Computed values

formula, space group, system, functional, remark, result, observed
In5Te2Se2S, R3m, -, GGA-PBEsol, -, incompressibility 49 GPa, -
In₂Ti₂O₇, No. 12, "oxygen-site hydrogen (H_O) (2-fold site), 1 in every 21 substituted", r2SCAN meta-GGA, -, net spin magnetization integrated over the cell 1 μ_B; highest spin magnetic moment among all atomic sites 0.361 μ_B, -
CaYTeSe, R3m, -, r2SCAN meta-GGA, -, mean atomic volume 27.6 Å^3/atom, -
MgZnSi2Sb2As2, C2, -, DFT-LDA, -, heat of formation -0.04 eV per atom, -
BeZn₂Te₃(100) slab, No. 44, 6.3 Å slab, HSE06 hybrid DFT, -, mean nearest-neighbour (NN) spacing 2.479 Å; extent of the slab's atomic coordinates along the surface normal 4.598 Å; shortest interatomic distance 2.366 Å, -
Ti₂O₃, No. 60, -, r2SCAN meta-GGA, "doubtful: a missing or small moment may come from starting with too little spin, or none", heat of formation -3.11 eV per atom, Ti2O3 (R-3c): formation enthalpy = -1535.5 kJ/mol (298 K)
La2CrO6, C2/c, "(001) surface, 4.0 Å film", optB88-vdW, doubtful: it includes the strain energy of another functional's geometry, surface energy γ 0.96 J m-2, -
Co₂PtNi₄, No. 44, -, EAM (force field), without LO-TO splitting, top zone-centre optical mode 303 1/cm, -
PdIn, No. 198, -, r2SCAN+D3(BJ)-ATM, -, mean atomic volume 17.7 Å^3/atom, -
KRb₃Cu₂Au₂Cl₄Br₈, No. 115, -, HSE06 hybrid DFT, -, crystallographic density D_x 4.183 g/cm³; mean nearest-neighbour (NN) spacing 2.641 Å; unit-cell parameter a 7.633 Å; c 10.89 Å; avg. distance from Rb to its 12 NNs 3.852 Å; avg. distance from K to its 12 NNs 3.830 Å, -
IrRhCuSi, F-43m, -, SCAN+rVV10, "doubtful: the average over energy may be far from the value at the Fermi level itself, and can even change the other way", D(E) averaged from about 0.4 eV below to about 0.4 eV above E_F 0.395 states/eV per atom, -
NiI3, R-3, "sheet, 1 layer", HSE06+D3(BJ), -, work function φ 6.24 eV, -